Computed values

| Crystal | System | Functional | Remark | Result |
|---|---|---|---|---|
| Si(111), with one H on each top Si atom | etch step (*Si)GeI3 + H(g) → *Si• + GeHI3(g) (H• breaking the last Ge-Si back bond, from the Ge side), 1.15 nm² cell | HSE06-D3(BJ)//r2SCAN+rVV10 with a CCSD(T) cluster correction | not checked against measurements | ΔE_ads before reaction (negative if bound) 0.02 eV; reaction energy ΔE = E(separated products) − E(separated reactants) -0.24 eV |
| hydroxylated α-cristobalite SiO₂(101) (4.9 OH/nm², single silanols) | etch step (*O)3Ti(OH) + HCl(g) → (*O)3TiCl + H2O(g) (HCl replacing OH; Ti in place of the reacting Si atom), simulation cell of 1.63 nm² | HSE06-D3(BJ)//r2SCAN+rVV10 | not checked against measurements | ΔE_ads prior to reaction (< 0 when bound) -0.41 eV; reaction energy ΔE_r (free reactants → free products) -0.32 eV; reaction energy from separated reactants to adsorbed products -0.91 eV; E_des of the gaseous product 0.59 eV |